Computed values

Task: estimate the RPBE-D3//r2SCAN+rVV10 result for BuNH2 adsorbed on diamond(100)-(2×1), with one H on each dimer atom (not dissociated, surface concentration 0.99E14 cm-2) (remark: not checked against measurements).
Answer: adsorption energy (negative if bound) -0.43 eV

Q: What does RPA@PBEsol//r2SCAN+rVV10 give for SiMe3(NMe2) adsorbed on α-cristobalite SiO2(101) with 4.9 Si-CH3 per nm² (not dissociated, surface concentration 0.61E14 cm-2) (remark: not checked against measurements)?
A: The adsorption energy (negative if bound) is -0.29 eV.

Q: What does rev-vdW-DF2 give for MeSH adsorbed on Ir(111), with a quarter layer of O in fcc hollows (2×2) (not dissociated, surface concentration 0.98E14 cm-2) (remark: not checked against measurements)?
A: The adsorption energy (negative if bound) is -1.60 eV.

Q: What does ωB97M-V//r2SCAN+rVV10 give for HfCp(NMe2)3 adsorbed on 4H-SiC(0001), with one H on each top Si atom (coverage 1.02 per nm², intact) (remark: not checked against measurements)?
A: The adsorption energy (negative if bound) is -0.78 eV.

Q: What does rev-vdW-DF2 give for the CH₃ adsorbate on Rh(211) (remark: this method missed its lab check)?
A: The adsorption energy E_ads (negative = bound) is -2.43 eV and the formation energy ΔE_f with respect to gaseous CH₄ and H₂ is 0.03 eV.

Task: estimate the r2SCAN+rVV10 result for RuCp2 adsorbed on fluorinated rutile TiO2(110), with 5.2 terminal F and 5.2 bridging F per nm² (not dissociated, surface concentration 0.87E14 cm-2) (remark: not checked against measurements; the gap nearly closes, so it's sensitive to the cell and method; depends on the slab's thickness; the surface is metastable, as it has a lower form).
Answer: adsorption energy (negative if bound) -1.03 eV

Q: What does RPBE-D3//r2SCAN+rVV10 give for BuSH adsorbed on β-Si3N4(0001) with 6.0 NH2 and 6.0 NH per nm² (not dissociated, surface concentration 0.67E14 cm-2) (remark: not checked against measurements)?
A: The adsorption energy (negative if bound) is -0.54 eV.

Q: What does HSE06-D3//r2SCAN+rVV10 give for H₂O adsorbed on a bare amorphous Al₂O₃ slab (not dissociated, surface concentration 0.90E14 cm-2) (remark: not checked against measurements; one small patch, and a learned potential made the glass; at best metastable, as a reacted form is lower in r2SCAN+rVV10)?
A: The adsorption energy (negative if bound) is -1.24 eV.

Q: What does r2SCAN+rVV10 give for MgCp2 adsorbed on bare θ-TaN(0001), ending in Ta (not dissociated, surface concentration 1.12E14 cm-2) (remark: this method missed its lab check; partly dissociated, with a bond stretched by over 18%; the surface is metastable, as it has a lower form; at best metastable, as a reacted form is lower in r2SCAN+rVV10)?
A: The adsorption energy (negative if bound) is -3.71 eV.

Task: estimate the r2SCAN+rVV10//rev-vdW-DF2 result for the CH₃CH(CH₃)CHC(CH₃)CH₃ adsorbate on Ru(0001) (remark: the same calculation in rev-vdW-DF2 missed its lab check).
Answer: adsorption energy E_ads (negative = bound) -1.75 eV and formation energy ΔE_f with respect to gaseous CH₄ and H₂ 3.99 eV

Task: estimate the rev-vdW-DF2//r2SCAN+rVV10 result for acetylacetone (enol) adsorbed on a free monolayer of MoS2, with one top S in 16 missing (not dissociated, surface concentration 0.72E14 cm-2) (remark: not checked against measurements).
Answer: adsorption energy (negative if bound) -0.52 eV

Task: estimate the rev-vdW-DF2 result for Al(C2H5)3 adsorbed on Al/Ni-terminated NiAl(110) precovered with 5.3 C2H5 per nm² (0.94 nm² cell) (remark: this method missed its lab check on clean surfaces; the layer rearranges into a lower form than its reference; an adsorbed state may be short-lived).
Answer: adsorption energy E_ads (negative = bound) -0.65 eV

Task: estimate the CCSD(T)-corrected RPA+rSE//r2SCAN+rVV10 result for HF adsorbed on F-terminated Si(100)-(2×1) with one F per dimer atom (not dissociated, surface concentration 0.85E14 cm-2) (remark: not checked against measurements).
Answer: adsorption energy (negative if bound) -0.33 eV

Task: estimate the optB88-vdW//rev-vdW-DF2 result for Ni/Si-terminated NiSi(111) with adsorbed HCl (remark: the same calculation in rev-vdW-DF2 missed its lab check).
Answer: adsorption energy E_ads (negative = bound) -0.31 eV

Q: What does RPBE give for nitrogen adatom on a clean cobalt (0001) surface (θ = 1.19 nm⁻²) (remark: the same calculation in r2SCAN+rVV10 missed its lab check)?
A: The adsorption energy (negative if bound) is -4.89 eV and the adsorption energy E_ads, with ½ E(N₂) as the adsorbate reference is 0.18 eV.

Q: What does vdW-DF2 give for NH/RuAl(110), clean surface (not dissociated, surface concentration 1.00E14 cm-2) (remark: the same calculation in r2SCAN+rVV10 missed its lab check)?
A: The adsorption energy (negative if bound) is -4.59 eV.

Task: estimate the RPBE-D3//r2SCAN+rVV10 result for atomic F adsorbed on InP(100)-(2×2), ending in P dimers with one H each (θ = 0.72 nm⁻²) (remark: not checked against measurements; a bond of the surface opens).
Answer: adsorption energy (negative if bound) -3.26 eV and adsorption energy E_ads, with ½ E(F₂) as the adsorbate reference -2.28 eV

Q: What does RPA+rSE@PBEsol//r2SCAN+rVV10 give for bare m-ZrO₂(1̄11) with adsorbed SiH₄ (not dissociated, surface concentration 0.75E14 cm-2) (remark: not checked against measurements; at best metastable, as a reacted form is lower in r2SCAN+rVV10)?
A: The adsorption energy (negative if bound) is -0.63 eV.

Q: What does rev-vdW-DF2//r2SCAN+rVV10 give for the HfI₄/m-HfO₂(1̄11) adsorption system, fluorinated surface with 18.3 fluorine atoms/nm² (not dissociated, surface concentration 0.76E14 cm-2) (remark: not checked against measurements; the surface is metastable, as it has a lower form; at best metastable, as a reacted form is lower in r2SCAN+rVV10; a bond of the surface opens)?
A: The adsorption energy (negative if bound) is -0.56 eV.

Q: What does r2SCAN+rVV10 give for SiH2Me2 adsorbed on bare Cu(111) (coverage 1.14 per nm², intact) (remark: this method missed its lab check)?
A: The adsorption energy (negative if bound) is -0.78 eV.

Q: What does r2SCAN+rVV10//rev-vdW-DF2 give for c-[CH(SiCl₃)CHCHCHCH] adsorbed on Mo₃Si(110) with Si termination (remark: the same calculation in rev-vdW-DF2 missed its lab check)?
A: The adsorption energy E_ads (negative = bound) is -0.82 eV and the ΔE_f [HCl(g)/SiH₄(g)/CH₄(g)/H₂(g) reference] is 3.26 eV.

Task: estimate the RPBE-D3//r2SCAN+rVV10 result for HfCl₄ on H-terminated Ge(111), all top-layer Ge dangling bonds capped by H (not dissociated, surface concentration 0.80E14 cm-2) (remark: not checked against measurements).
Answer: adsorption energy (negative if bound) -0.44 eV

Task: estimate the RPBE-D3//r2SCAN+rVV10 result for SiCl₄ on a hydroxylated hexagonal La₂O₃(0001) slab with 10.0 surface OH per nm² (not dissociated, surface concentration 0.83E14 cm-2) (remark: not checked against measurements; one of several forms of this termination; the surface is metastable, as it has a lower form; at best metastable, as a reacted form is lower in r2SCAN+rVV10; a bond of the surface opens).
Answer: adsorption energy (negative if bound) -2.10 eV

Q: What does HSE06-D3//r2SCAN+rVV10 give for In(NMe2)3 adsorbed on amorphous InGaZnO4 with 6.9 OH per nm² (not dissociated, surface concentration 0.86E14 cm-2) (remark: not checked against measurements; one small patch, and a learned potential made the glass; counts from the monomer, though the vapour can be largely dimers; the surface is metastable, as it has a lower form)?
A: The adsorption energy (negative if bound) is -3.16 eV.